DFT results

ZrRuZnIn (space group F-43m)
functional: HSE
electronic DOS in a window of about ±0.2 eV centered on the Fermi energy: 0.726 states/eV per atom
Fermi velocity averaged over the Fermi surface: 3.674 10⁵ m/s

intermetallic Ti2WNbRu4 (space group P4/mmm, #123)
functional: MACE-MPA-0 (machine-learned potential)
cell volume per atom: 15.0 Å^3/atom